Calculated properties

compound & symmetry & theory & polarization switching barrier [meV/atom] \\
\hline
CsAcGeTe$_4$ & P2$_1$ & r2SCAN, an upper bound & 8.4 \\
wurtzite-derived Mg$_2$SbN$_3$ & Cmc2$_1$ & r2SCAN+rVV10 & 80.9 \\
LiSb$_3$O$_7$ & Pc & r2SCAN+rVV10, an upper bound & 4.0 \\
PbGe2Se2S & Cc & r2SCAN+rVV10 & 37.0 \\
NaLi$_2$FeF$_6$ & R3 & r2SCAN+U & 20.2 \\